| formula | symmetry | theory | remark | Fermi surface area summed over both spins [Å⁻²] | mean Fermi velocity [×10⁵ m/s] | density of states at the Fermi level [states/(eV atom)] |
|---|---|---|---|---|---|---|
| CsCl-type NiBe | - | r²SCAN + SOC | not checked against measurements; the lattice has imaginary phonons at 295 K in one or more functionals | 40.0 | 6.61 | 0.606 |
| Ti2InC MAX phase | - | DFT (PBEsol) | not checked against measurements | 15.5 | 5.06 | 0.293 |
| Al1 Ni2 V1 | Fm-3m, #225 | TASK | not checked against measurements; the lattice has imaginary phonons at 295 K in one or more functionals | 27.3 | 3.01 | 0.699 |
| B2 Lu1 Ru3 | P6/mmm, #191 | r²SCAN + SOC | not checked against measurements; the lattice has imaginary phonons at 295 K in one or more functionals | 26.5 | 4.46 | 0.587 |
| Ta | Im-3m | TASK | not checked against measurements | 69.4 | 7.26 | 1.14 |
| half-Heusler MgPdSb | F-43m | TASK | not checked against measurements | 26.7 | 9.65 | 0.382 |
| B2 Co2 Y1 | I4/mmm, #139 | DFT (PBEsol) | not checked against measurements | 22.4 | 5.49 | 0.304 |
| AlB2-type NbB2 | - | TASK | not checked against measurements | 50.0 | 9.62 | 0.318 |
| β1-Cu3Al | Fm-3m | DFT (PBEsol) | not checked against measurements; the lattice has imaginary phonons at 295 K in one or more functionals | 43.0 | 12.1 | 0.266 |
| La1 Pt1 | Cmcm, #63 | hybrid DFT (HSE06) | not checked against measurements | 26.2 | 7.36 | 0.590 |
| Be2 Cu1 | Fd-3m, #227 | DFT (r2SCAN) | not checked against measurements | 22.9 | 9.42 | 0.139 |
| Al | Fm-3m, #225 | RPBE | not checked against measurements | 60.1 | 15.9 | 0.412 |
| Heusler ScCu2In | - | hybrid DFT (HSE06) | not checked against measurements | 20.5 | 7.85 | 0.301 |
| φ-AgIn2 | - | TASK | not checked against measurements | 31.7 | 14.0 | 0.342 |
| B1 Lu1 Ni4 | P6/mmm, #191 | TASK | not checked against measurements | 20.7 | 4.64 | 0.360 |
| B2 RuGa | Pm-3m | TASK | not checked against measurements | 52.3 | 7.29 | 0.834 |